Simulation summary

* Cs6Na3Ir3O2Cl16 (P1, #1), close pair: PET-OMat-S (machine-learned potential) pair interaction energy E_int (negative values indicate attraction) -0.294 eV
* Sc4As3Se (Pm-3m, #221), neutral oxygen interstitial (O(i)), 32-atom cell: DFT-PBEsol density of electronic states g(E) within roughly 0.4 eV on either side of the Fermi level 0.218 states/eV per atom
* Fe5Co3Pd2 (P4/mmm), (101) surface, 8.1 Å film: hybrid DFT (HSE06) (remark: doubtful: the result may have an error that comes from the set-up or the analysis) largest on-site spin moment 3.492 Bohr magnetons
* NbPdSi (Pnma, #62), (0 1 0) surface, 3.7 Å film: r2SCAN+D3(BJ)-ATM vacuum work function 4.4 eV
* IrPd3Al4 (R3, #146): BEEF-vdW density of electronic states g(E) within roughly 0.4 eV on either side of the Fermi level 0.384 states/eV per atom
* Sc5Al3 (I4/mmm): OFR2 (remark: doubtful: it includes the strain energy of another functional's geometry) formation energy from the elements -0.3 eV per atom
* VW3N4 (Pmm2, #25), neutral missing tungsten atom (Va(W)) (site 2 of 3), 32-atom cell, from the pure elements: DFT (r2SCAN) defect formation enthalpy ΔH_f -2.3 eV
* CuRh2O4 (Fd-3m, #227), sulfur replacing oxygen (S(O)), 1 in 16: vdW-DF (remark: doubtful: the cells may differ in a second way, such as a distortion that only some of them made, so their differences needn't come from the stated change) density of electronic states g(E) within roughly 0.4 eV on either side of the Fermi level 0.852 states/eV per atom, DOS spin polarization near E_F -9.66 %
* Hf3GaN2 (P6_3/mmc, #194), phosphorus replacing nitrogen (P(N)), 1 in 16: hybrid DFT (HSE06) substitution energy E_sub 2.8 eV
* Sc8Te7Se5 (P1): hybrid DFT (HSE06) volume per atom 28 Å^3/atom
* Cd3HgSe4 (Pmc2_1, #26), neutral mercury self-interstitial (Hg(i)), 32-atom cell, from the pure elements: DFT (LDA) (remark: doubtful: it includes the strain energy of another functional's geometry) defect formation enthalpy ΔH_f 0.9 eV
* FeAl6Ge2 (P-62m, #189), (10-10) surface, 11.7 Å film: HSE12 computed energy gap 0.0 eV
* Mn3PtN (P-4m2, #115), neutral helium interstitial (He(i)), 40-atom cell: DFT (r2SCAN) density of electronic states g(E) within roughly 0.4 eV on either side of the Fermi level 0.409 states/eV per atom, DOS spin polarization near E_F -3.37 %, total spin moment per cell 1.208 Bohr magnetons, largest on-site spin moment 3.472 Bohr magnetons
* Zr2CoNiGe2 (P-4m2, #115): DFT-PBEsol net spin moment 0.1 Bohr magnetons per atom
* Ta3Ir5 (Cmmm, #65), neutral missing tantalum atom (v(Ta)) (next to 8 Ir and 4 Ta), 32-atom cell: BEEF-vdW density of electronic states g(E) within roughly 0.4 eV on either side of the Fermi level 0.661 states/eV per atom
* Zr3S (Cmcm, #63), chlorine replacing sulfur (Cl(S)), 1 in 6: HSEsol density of electronic states g(E) within roughly 0.4 eV on either side of the Fermi level 0.511 states/eV per atom
* Mg5La6Ag (Cmmm, #65), (1 0 0) surface, 8.2 Å film: BEEF-vdW vacuum work function 3.4 eV
* Fe3Pt5Co2 (P2/m, #10): PBEsol+DMFT largest long-lived d-shell local moment in the paramagnetic state 2.739 Bohr magnetons, largest instantaneous d-electron local moment 2.922 Bohr magnetons
* Ba2CuWO6 (I4/mmm, #139): hybrid DFT (HSE06) computed electronic gap between occupied and empty levels 2.981 eV, largest on-site spin moment 0.777 Bohr magnetons
* Al5P2AsSb2 (Imm2, #44), (1 0 0) surface, 8.2 Å film: hybrid DFT (HSE06) E_surf 0.7 J m-2
* MnGa12 (Im-3), (001) surface, 3.7 Å film: DFT (r2SCAN) vacuum work function 4.2 eV
* La2CrO6 (C2/c, #15), (0 0 1) surface, 4.0 Å film: HISS+SOC electron affinity (EA) 2.3 eV
* two-layer pseudowollastonite (calcium metasilicate) (C2/c, #15), sodium replacing calcium (Na(Ca)) (site 1 of 2), 1 in 6: r2SCAN+D3(BJ) total spin moment per cell 1 Bohr magnetons, largest on-site spin moment 0.093 Bohr magnetons
* Ti4CoRh (P4/mmm, #123): WC density of electronic states g(E) within roughly 0.4 eV on either side of the Fermi level 0.871 states/eV per atom
* Zr2SSeTe2 (Pm, #6): optB86b-vdW (remark: doubtful: it includes the strain energy of another functional's geometry) formation energy from the elements -1.2 eV per atom
* RuNbO4 (P-42_1m, #113), (1 0 0) surface, 7.2 Å film: MACE-MPA-0 (machine-learned potential) E_surf 1.0 J m-2
* Hf4GaGeC2 (P-6m2), Cl substituting for C, 1 in 8: DFT-PBEsol density of electronic states g(E) within roughly 0.4 eV on either side of the Fermi level 0.342 states/eV per atom
* Ba3NiO4 (R-3c, #167), nitrogen replacing oxygen (N(O)) (next to 6 Ba), 1 in 16: DFT (r2SCAN) a-axis lattice constant 7.846 angstrom, lattice parameter c 16.72 angstrom, doped-site bond distance d_avg, averaged over the 6 nearest neighbours 2.781 angstrom, per-atom volume change ΔV/V_0 0.741 %
* LaCuIn2 (Cmcm, #63), (1 1 0) surface, 8.3 Å film: DFT (r2SCAN) E_surf 1.0 J m-2
* VCr5 (Cmmm, #65), (0 1 0) surface, 18.0 Å film: DFT (r2SCAN) E_surf 3.6 J m-2
* Mg4Nb4FeRu3Ni4 (P-43m): DFT-PBEsol formation energy from the elements -0.1 eV per atom
* CsRb4Br5 (I4/mmm), (100) surface, 9.8 Å film: DFT (r2SCAN) electron affinity (EA) 1.2 eV